{"formula": "Ge3C", "sg": "P-4m2", "xc": "DFT (PBEsol)", "bulk elastic modulus [GPa]": 104}
{"formula": "ordered InTe0.25S0.25Se0.5", "sg": "No. 8", "xc": "PBE+D3(BJ)", "bulk elastic modulus [GPa]": 26}
{"formula": "ordered In0.5Ga0.5BSb2", "sg": "No. 8", "xc": "PET-MAD-S 1.6 (machine-learned potential)", "bulk elastic modulus [GPa]": 62}
{"formula": "Ti3Mo4", "sg": "No. 12", "xc": "EAM (force field)", "bulk elastic modulus [GPa]": 171}
{"formula": "MgZn2Si3N6", "sg": "No. 8", "xc": "PBE+D3(BJ)", "bulk elastic modulus [GPa]": 172}
{"formula": "Cd3ZnTeSSe2", "sg": "Cm", "xc": "DFT-LDA", "bulk elastic modulus [GPa]": 60}
{"formula": "ordered CuIn0.5Ga0.5O2", "sg": "No. 164", "xc": "SevenNet-0 (machine-learned potential)", "bulk elastic modulus [GPa]": 138}
{"formula": "ZrTiCS", "sg": "No. 160", "xc": "PET-MAD-S 1.6 (machine-learned potential)", "bulk elastic modulus [GPa]": 161}
{"formula": "ordered Na0.75Li0.25H", "sg": "No. 221", "xc": "r2SCAN+D4", "bulk elastic modulus [GPa]": 26}
{"formula": "TiMoN2O2", "sg": "No. 12", "xc": "MACE-MPA-0 (machine-learned potential)", "bulk elastic modulus [GPa]": 118}
{"formula": "In6Se3TeS2", "sg": "No. 8", "xc": "PBE+D3(BJ)", "bulk elastic modulus [GPa]": 26}
{"formula": "ordered Al0.125In0.875P0.75As0.25", "sg": "No. 5", "xc": "PET-MAD-S 1.6+D3(BJ) (machine-learned potential)", "bulk elastic modulus [GPa]": 66}
{"formula": "germanium arsenide (GeAs)", "sg": "No. 123", "xc": "DFT (PBEsol)", "bulk elastic modulus [GPa]": 85}
{"formula": "Sr3AlN3", "sg": "No. 176", "xc": "DFT (PBE)", "bulk elastic modulus [GPa]": 56}
{"formula": "ordered Na0.25Li0.75H2OCl", "sg": "No. 12", "xc": "SevenNet-0 (machine-learned potential)", "bulk elastic modulus [GPa]": 24}
{"formula": "CoAuC2Se2", "sg": "No. 7", "xc": "DFT (PBE)", "bulk elastic modulus [GPa]": 111}